Relaxed structures from a DFT study of interstitial Cu at the Ga core of the Lomer edge dislocation in GaAs (F-43m)

They can include metastable forms and reference structures, such as a clean host or a free molecule. Learned potentials proposed many of the starting structures, and made any amorphous part.

The defect in the dipole's cell (As280CuGa280, charge +1), relaxed in r2SCAN:
561
Lattice="19.9079 -20.1493 -2.0116 19.9108 20.1493 1.9971 0 0 16.0337" pbc="T T T"
Ga 19.927 -18.008 -0.007
As 22.013 -16.562 -0.009
As 18.06 -16.51 -0.008
Ga 24.428 -12.282 -0.01
Ga 20.437 -12.248 -0.008
Ga 16.544 -12.139 -0.006
Ga 12.632 -11.975 -0.005
As 26.517 -10.89 -0.01
As 18.531 -10.751 -0.007
As 22.452 -10.811 -0.009
As 10.618 -10.67 -0.004
As 14.638 -10.674 -0.006
Ga 8.635 -6.674 -0.003
Ga 12.599 -6.673 -0.005
Ga 16.5 -6.563 -0.006
Ga 20.372 -6.477 -0.009
Ga 24.382 -6.469 -0.01
Ga 28.47 -6.373 -0.011
Ga 32.582 -6.371 -0.012
As 10.616 -5.359 -0.005
As 6.728 -5.224 -0.004
As 14.505 -5.222 -0.005
As 18.36 -5.04 -0.008
As 22.323 -5.03 -0.009
As 26.359 -4.975 -0.011
As 34.693 -4.973 -0.013
As 30.526 -4.852 -0.012
Ga 9.401 -1.243 0
Ga 11.837 -1.237 -0.003
Ga 5.519 -0.846 -0.008
Ga 15.7 -0.833 -0.008
Ga 1.522 -0.75 -0.002
Ga 19.708 -0.749 -0.008
Ga 23.738 -0.701 -0.009
Ga 37.313 -0.7 -0.014
Ga 27.824 -0.62 -0.011
Ga 33.228 -0.619 -0.013
As 19.542 -19.407 1.998
Ga 18.283 -15.095 1.997
Ga 22.241 -15.143 1.998
As 20.319 -13.67 1.997
As 24.328 -13.731 1.997
As 16.473 -13.515 1.998
Ga 18.53 -9.359 1.997
Ga 22.454 -9.366 1.995
Ga 26.502 -9.394 1.994
Ga 30.526 -9.388 1.99
Ga 10.617 -9.329 2
Ga 14.627 -9.33 1.998
As 8.609 -8.014 2.001
As 12.625 -8.013 1.999
As 16.579 -7.931 1.998
As 20.472 -7.899 1.996
As 24.467 -7.931 1.993
As 28.511 -7.873 1.992
Ga 10.617 -4.029 2
Ga 6.842 -3.867 2.001
Ga 14.39 -3.863 1.999
Ga 18.17 -3.63 1.997
Ga 22.139 -3.599 1.995
Ga 26.226 -3.519 1.994
Ga 34.826 -3.518 1.992
Ga 30.526 -3.357 1.993
As 8.789 -2.514 2
As 12.442 -2.512 2
As 5.109 -2.226 2.002
As 16.12 -2.22 1.998
As 20.058 -2.153 1.997
As 24.065 -2.119 1.995
As 36.986 -2.119 1.991
As 28.227 -2.023 1.994
As 32.824 -2.022 1.992
Ga 7.968 1.839 2.002
Ga 13.11 1.892 1.998
Ga 3.999 2.085 2.003
Ga 17.216 2.085 1.997
Ga 21.21 2.141 1.996
Ga 25.139 2.204 1.996
Ga 35.913 2.206 1.99
Ga 28.795 2.683 1.993
Ga 32.258 2.684 1.992
As 10.617 3.007 2
As 6.164 3.493 2.002
As 15.033 3.465 1.999
As 19.12 3.583 1.997
As 23.08 3.637 1.996
As 26.774 3.934 1.994
As 34.278 3.936 1.992
As 30.526 4.281 1.993
Cu 11.729 5.173 2.002
Ga 8.607 7.713 2.001
Ga 12.691 7.802 2
Ga 16.741 7.866 1.998
Ga 20.718 7.901 1.997
Ga 24.605 8.009 1.995
Ga 28.515 8.173 1.994
As 10.623 9.246 2
As 14.682 9.302 1.999
As 18.706 9.343 1.998
As 22.62 9.399 1.995
As 26.509 9.474 1.994
Ga 24.645 13.585 1.994
Ga 16.766 13.686 1.999
Ga 20.772 13.672 1.997
As 18.823 15.123 1.997
As 22.784 15.108 1.995
Ga 19.938 -18.006 4.002
As 22.031 -16.565 4.001
As 18.066 -16.51 4.001
Ga 24.421 -12.279 4.003
Ga 20.434 -12.247 4.002
Ga 16.542 -12.139 4.002
Ga 12.631 -11.975 4.004
As 26.503 -10.882 4
As 18.529 -10.751 4.002
As 22.447 -10.809 4
As 10.616 -10.67 4.004
As 14.637 -10.674 4.003
Ga 8.635 -6.674 4.005
Ga 12.599 -6.672 4.003
Ga 16.5 -6.563 4.002
Ga 20.372 -6.477 4
Ga 24.382 -6.469 3.998
Ga 28.471 -6.374 3.998
Ga 32.581 -6.372 3.999
As 10.616 -5.359 4.005
As 6.728 -5.224 4.006
As 14.505 -5.222 4.003
As 18.36 -5.039 4.001
As 22.323 -5.03 4
As 26.36 -4.975 3.998
As 34.692 -4.974 3.997
As 30.525 -4.852 3.997
Ga 9.401 -1.243 4
Ga 11.837 -1.237 4.003
Ga 5.519 -0.846 4.013
Ga 15.7 -0.833 4.003
Ga 1.522 -0.75 4.009
Ga 19.708 -0.749 4.002
Ga 23.738 -0.701 4
Ga 37.313 -0.7 3.995
Ga 27.824 -0.62 3.998
Ga 33.228 -0.619 3.996
As 7.72 0.5 4.031
As 13.502 0.518 4.004
As 3.658 0.687 4.011
As 17.571 0.688 4.003
As 21.598 0.742 4.001
As 25.63 0.816 4
As 35.423 0.818 3.995
As 29.284 1.345 3.998
As 31.77 1.347 3.997
Ga 6.368 4.912 4.022
Ga 14.887 4.904 4.004
Ga 18.911 5.005 4.002
Ga 22.864 5.052 4.001
Ga 26.686 5.307 3.998
Ga 34.37 5.309 3.996
Ga 30.528 5.58 3.997
As 8.553 6.212 4.017
As 12.714 6.236 4.011
As 16.827 6.418 4.004
As 20.83 6.479 4.001
As 24.673 6.633 3.999
As 28.52 6.84 3.998
As 32.536 6.841 3.996
Ga 14.652 10.777 4.011
Ga 18.694 10.785 4.004
Ga 22.616 10.791 4
Ga 26.518 10.818 3.999
As 16.687 12.229 4.006
As 24.567 12.219 3.999
As 12.633 12.28 4.004
As 20.675 12.251 4.002
Ga 22.97 16.515 4.001
Ga 19.005 16.552 4.002
As 21.085 17.997 4.001
Ga 10.513 4.574 4.087
As 19.547 -19.406 6.006
Ga 18.286 -15.094 6.005
Ga 22.249 -15.141 6.005
As 20.323 -13.671 6.005
As 24.338 -13.735 6.004
As 16.474 -13.516 6.007
Ga 18.529 -9.358 6.006
Ga 22.452 -9.364 6.004
Ga 26.498 -9.39 6.004
Ga 30.522 -9.391 6.008
Ga 10.617 -9.329 6.009
Ga 14.626 -9.33 6.007
As 8.608 -8.014 6.01
As 12.624 -8.013 6.008
As 16.578 -7.93 6.007
As 20.47 -7.899 6.005
As 24.463 -7.929 6.003
As 28.509 -7.872 6.003
Ga 10.617 -4.026 6.008
Ga 6.846 -3.864 6.009
Ga 14.389 -3.862 6.007
Ga 18.169 -3.629 6.006
Ga 22.138 -3.599 6.004
Ga 26.226 -3.519 6.002
Ga 34.826 -3.518 6.001
Ga 30.526 -3.358 6.002
As 8.79 -2.508 6.008
As 12.442 -2.509 6.008
As 5.11 -2.226 6.019
As 16.118 -2.219 6.009
As 20.057 -2.152 6.006
As 24.065 -2.119 6.004
As 36.986 -2.119 6
As 28.227 -2.023 6.002
As 32.824 -2.022 6.001
Ga 8.147 1.905 6.021
Ga 13.093 1.897 6.006
Ga 4.031 2.091 6.014
Ga 17.203 2.092 6.007
Ga 21.206 2.142 6.005
Ga 25.137 2.205 6.004
Ga 35.917 2.207 5.999
Ga 28.796 2.683 6.002
Ga 32.26 2.684 6.001
As 10.617 3.071 6.046
As 6.218 3.466 6.017
As 15.016 3.468 6.01
As 19.113 3.583 6.007
As 23.077 3.637 6.005
As 26.774 3.934 6.003
As 34.281 3.936 6
As 30.527 4.28 6.001
Ga 8.585 7.722 6.024
Ga 16.721 7.867 6.01
Ga 20.71 7.901 6.006
Ga 24.601 8.009 6.004
Ga 28.513 8.173 6.002
As 10.597 9.255 6.008
As 14.638 9.271 6.006
As 18.694 9.339 6.008
As 22.615 9.398 6.004
As 26.506 9.473 6.003
Ga 24.645 13.585 6.004
Ga 16.766 13.687 6.01
Ga 20.772 13.672 6.007
As 18.823 15.123 6.008
As 22.784 15.108 6.006
Ga 12.617 7.766 6.052
Ga 19.941 -18.005 8.009
As 22.036 -16.566 8.008
As 18.068 -16.511 8.009
Ga 24.425 -12.281 8.007
Ga 20.436 -12.248 8.009
Ga 16.543 -12.139 8.011
Ga 12.631 -11.976 8.012
As 26.507 -10.883 8.006
As 18.529 -10.751 8.01
As 22.45 -10.811 8.007
As 10.616 -10.67 8.013
As 14.637 -10.675 8.011
Ga 8.635 -6.673 8.014
Ga 12.598 -6.671 8.011
Ga 16.498 -6.562 8.011
Ga 20.37 -6.476 8.009
Ga 24.38 -6.468 8.007
Ga 28.469 -6.373 8.006
Ga 32.581 -6.374 8.005
As 10.616 -5.357 8.013
As 6.729 -5.222 8.014
As 14.504 -5.221 8.012
As 18.358 -5.039 8.01
As 22.322 -5.029 8.008
As 26.358 -4.974 8.006
As 34.692 -4.975 8.005
As 30.525 -4.853 8.005
Ga 9.401 -1.236 8.012
Ga 11.835 -1.236 8.012
Ga 5.541 -0.827 8.018
Ga 15.691 -0.827 8.011
Ga 1.53 -0.746 8.017
Ga 19.704 -0.747 8.01
Ga 23.736 -0.7 8.008
Ga 37.316 -0.699 8.003
Ga 27.824 -0.62 8.007
Ga 33.229 -0.618 8.005
As 7.742 0.523 8.021
As 13.491 0.526 8.016
As 3.668 0.69 8.018
As 17.565 0.692 8.011
As 21.595 0.743 8.009
As 25.629 0.816 8.009
As 35.425 0.819 8.003
As 29.284 1.345 8.006
As 31.77 1.347 8.005
Ga 10.609 4.64 8.024
Ga 6.39 4.913 8.02
Ga 14.844 4.913 8.012
Ga 18.895 5.007 8.01
Ga 22.858 5.053 8.009
Ga 26.683 5.307 8.007
Ga 34.371 5.309 8.004
Ga 30.527 5.58 8.005
As 8.574 6.213 8.018
As 12.653 6.21 8.012
As 16.803 6.414 8.012
As 20.82 6.478 8.01
As 24.669 6.632 8.007
As 28.518 6.839 8.006
As 32.536 6.84 8.005
Ga 14.644 10.762 8.015
Ga 18.691 10.784 8.012
Ga 22.615 10.791 8.009
Ga 26.518 10.818 8.008
As 16.68 12.221 8.011
As 20.672 12.25 8.01
As 24.566 12.218 8.008
As 12.631 12.276 8.012
Ga 22.971 16.516 8.012
Ga 19.006 16.553 8.012
As 21.086 17.998 8.011
As 19.547 -19.406 10.013
Ga 18.286 -15.095 10.013
Ga 22.249 -15.141 10.011
As 20.323 -13.671 10.013
As 24.338 -13.736 10.01
As 16.474 -13.516 10.015
Ga 18.529 -9.358 10.014
Ga 22.452 -9.365 10.011
Ga 26.498 -9.39 10.009
Ga 30.522 -9.391 10.003
Ga 10.617 -9.329 10.017
Ga 14.626 -9.33 10.015
As 8.608 -8.014 10.018
As 12.624 -8.012 10.016
As 16.577 -7.93 10.015
As 20.47 -7.899 10.013
As 24.463 -7.929 10.011
As 28.509 -7.872 10.009
Ga 10.617 -4.026 10.017
Ga 6.846 -3.863 10.018
Ga 14.389 -3.862 10.016
Ga 18.168 -3.628 10.014
Ga 22.138 -3.599 10.013
Ga 26.226 -3.519 10.011
Ga 34.826 -3.518 10.008
Ga 30.526 -3.358 10.009
As 8.792 -2.508 10.017
As 12.442 -2.509 10.017
As 5.117 -2.219 10.019
As 16.117 -2.217 10.014
As 20.056 -2.152 10.014
As 24.064 -2.119 10.012
As 36.987 -2.118 10.007
As 28.227 -2.023 10.011
As 32.825 -2.022 10.008
Ga 8.173 1.912 10.018
Ga 13.06 1.913 10.015
Ga 4.042 2.096 10.02
Ga 17.192 2.097 10.014
Ga 21.201 2.144 10.013
Ga 25.135 2.205 10.012
Ga 35.919 2.207 10.007
Ga 28.795 2.683 10.01
Ga 32.26 2.684 10.009
As 10.616 3.104 10.017
As 6.231 3.466 10.018
As 14.999 3.47 10.015
As 19.106 3.584 10.014
As 23.074 3.637 10.013
As 26.773 3.934 10.011
As 34.281 3.936 10.009
As 30.527 4.28 10.01
Ga 8.595 7.725 10.018
Ga 12.636 7.727 10.016
Ga 16.716 7.869 10.015
Ga 20.708 7.901 10.014
Ga 24.6 8.009 10.012
Ga 28.513 8.173 10.011
As 10.616 9.244 10.017
As 14.634 9.267 10.016
As 18.693 9.337 10.015
As 22.614 9.397 10.012
As 26.506 9.473 10.012
Ga 24.646 13.586 10.012
Ga 16.763 13.682 10.016
Ga 20.771 13.672 10.015
As 18.821 15.121 10.015
As 22.783 15.108 10.015
Ga 19.938 -18.006 12.017
As 22.031 -16.566 12.015
As 18.066 -16.511 12.017
Ga 24.421 -12.279 12.011
Ga 20.434 -12.247 12.016
Ga 16.542 -12.139 12.018
Ga 12.631 -11.975 12.02
As 26.503 -10.882 12.013
As 18.529 -10.751 12.018
As 22.447 -10.809 12.015
As 10.616 -10.67 12.021
As 14.637 -10.674 12.019
Ga 8.636 -6.673 12.022
Ga 12.599 -6.672 12.02
Ga 16.499 -6.563 12.019
Ga 20.371 -6.477 12.017
Ga 24.382 -6.47 12.016
Ga 28.47 -6.374 12.014
Ga 32.581 -6.372 12.011
As 10.616 -5.357 12.021
As 6.729 -5.222 12.021
As 14.505 -5.221 12.02
As 18.359 -5.039 12.017
As 22.323 -5.03 12.017
As 26.359 -4.975 12.015
As 34.693 -4.974 12.012
As 30.526 -4.852 12.014
Ga 9.401 -1.236 12.021
Ga 11.835 -1.236 12.022
Ga 5.541 -0.827 12.021
Ga 15.691 -0.827 12.017
Ga 1.53 -0.746 12.023
Ga 19.704 -0.747 12.017
Ga 23.736 -0.7 12.016
Ga 37.316 -0.699 12.011
Ga 27.824 -0.62 12.015
Ga 33.229 -0.619 12.013
As 7.742 0.523 12.016
As 13.491 0.526 12.014
As 3.667 0.69 12.022
As 17.565 0.692 12.016
As 21.595 0.743 12.016
As 25.629 0.816 12.016
As 35.425 0.819 12.011
As 29.285 1.345 12.014
As 31.77 1.347 12.013
Ga 10.609 4.639 12.01
Ga 6.39 4.913 12.017
Ga 14.844 4.913 12.019
Ga 18.895 5.007 12.018
Ga 22.858 5.053 12.017
Ga 26.683 5.307 12.015
Ga 34.371 5.309 12.013
Ga 30.527 5.58 12.014
As 8.574 6.212 12.017
As 12.653 6.21 12.021
As 16.803 6.414 12.018
As 20.82 6.478 12.018
As 24.669 6.632 12.016
As 28.518 6.839 12.015
As 32.536 6.84 12.013
Ga 14.644 10.762 12.017
Ga 18.69 10.783 12.018
Ga 22.615 10.791 12.016
Ga 26.518 10.818 12.015
As 16.68 12.221 12.02
As 20.672 12.249 12.018
As 24.566 12.218 12.016
As 12.631 12.276 12.021
Ga 22.976 16.521 12.017
Ga 19.007 16.553 12.017
As 21.089 17.999 12.017
As 19.542 -19.407 14.021
Ga 18.283 -15.095 14.021
Ga 22.241 -15.143 14.018
As 20.319 -13.67 14.02
As 24.328 -13.731 14.017
As 16.473 -13.515 14.023
Ga 18.53 -9.359 14.022
Ga 22.454 -9.366 14.02
Ga 26.502 -9.394 14.019
Ga 30.526 -9.388 14.021
Ga 10.617 -9.329 14.025
Ga 14.627 -9.33 14.023
As 8.609 -8.014 14.026
As 12.625 -8.013 14.024
As 16.579 -7.931 14.023
As 20.472 -7.9 14.021
As 24.467 -7.931 14.02
As 28.511 -7.873 14.019
Ga 10.617 -4.027 14.025
Ga 6.846 -3.864 14.026
Ga 14.389 -3.863 14.025
Ga 18.169 -3.629 14.021
Ga 22.139 -3.599 14.02
Ga 26.226 -3.519 14.019
Ga 34.826 -3.518 14.016
Ga 30.526 -3.357 14.018
As 8.791 -2.508 14.025
As 12.442 -2.509 14.026
As 5.111 -2.226 14.019
As 16.119 -2.219 14.02
As 20.057 -2.152 14.021
As 24.065 -2.119 14.02
As 36.986 -2.118 14.015
As 28.227 -2.023 14.019
As 32.825 -2.022 14.017
Ga 8.147 1.905 14.015
Ga 13.093 1.897 14.024
Ga 4.031 2.091 14.026
Ga 17.202 2.092 14.02
Ga 21.205 2.142 14.021
Ga 25.137 2.205 14.021
Ga 35.917 2.207 14.015
Ga 28.796 2.683 14.018
Ga 32.26 2.684 14.017
As 10.617 3.071 13.988
As 6.218 3.466 14.02
As 15.016 3.468 14.021
As 19.113 3.583 14.021
As 23.077 3.637 14.021
As 26.774 3.934 14.019
As 34.281 3.936 14.017
As 30.527 4.28 14.018
Ga 8.585 7.722 14.011
Ga 12.616 7.766 13.981
Ga 16.721 7.867 14.02
Ga 20.71 7.901 14.021
Ga 24.601 8.009 14.02
Ga 28.513 8.173 14.019
As 10.597 9.255 14.026
As 14.638 9.27 14.026
As 18.694 9.339 14.022
As 22.615 9.398 14.02
As 26.506 9.473 14.019
Ga 24.646 13.586 14.019
Ga 16.767 13.687 14.02
Ga 20.773 13.672 14.02
As 18.824 15.123 14.021
As 22.784 15.108 14.019
Ga 10.513 4.575 15.947
As 7.721 0.5 16.006
As 13.502 0.517 16.026
As 3.658 0.687 16.029
As 17.571 0.688 16.024
As 21.598 0.742 16.025
As 25.63 0.816 16.025
As 35.423 0.818 16.019
As 29.284 1.345 16.023
As 31.77 1.347 16.021
Ga 6.368 4.911 16.014
Ga 14.886 4.904 16.026
Ga 18.91 5.005 16.025
Ga 22.864 5.052 16.025
Ga 26.686 5.307 16.023
Ga 34.37 5.308 16.021
Ga 30.528 5.58 16.022
As 8.553 6.212 16.018
As 12.713 6.235 16.022
As 16.827 6.418 16.026
As 20.83 6.479 16.026
As 24.673 6.633 16.024
As 28.52 6.84 16.023
As 32.536 6.841 16.021
Ga 14.652 10.777 16.02
Ga 18.694 10.785 16.025
Ga 22.616 10.791 16.024
Ga 26.519 10.818 16.024
As 16.688 12.229 16.025
As 24.567 12.218 16.023
As 12.633 12.28 16.029
As 20.675 12.251 16.025
Ga 22.971 16.516 16.023
Ga 19.006 16.553 16.026
As 21.086 17.997 16.024
